Calculated properties

## LuHfN in No. 187, at the lattice parameters of ScHfN
r²SCAN results
remark: without LO-TO splitting
highest phonon wavenumber at q = 0 (without LO–TO splitting): 582 cm⁻¹

## 2H-silicon carbide in No. 186
HSE03 results
calculated energy gap: 3.0 eV
observed: band gap = 3.2 eV (2H)

## Pt3ZrS5Te3 in No. 156
r²SCAN+D3(BJ) results
density of states within about 0.4 eV of the Fermi energy: 0.244 states/eV per atom

## LaScNi2Al2 in No. 164
r²SCAN results
density ρ: 5.186 g/cm^3
average nearest-neighbour interatomic distance: 2.691 Å
unit cell dimension a: 4.336 Å
c lattice constant: 6.984 Å
Al-site bond length averaged over the 10 nearest neighbours: 2.853 Å